Computed values

Q: What does PET-OMat-S (machine-learned potential) give for TlYTe$_{2}$ (R3m)?
A: The elastic constant C$_{44}$ is 15.59 GPa, the Poisson's ratio from the Hill-averaged bulk and shear moduli is 0.287, the polycrystalline longitudinal elastic wave velocity v$_{l}$ is 2.770 km/s, the shear sound speed (polycrystalline) is 1.513 km/s and the elastic-constant Debye temperature T$_{D}$ is 152.8 K.

Q: What does optB86b-vdW give for CoNi$_{3}$Si$_{8}$ (Cmmm)?
A: The volume is 13 Å³/atom.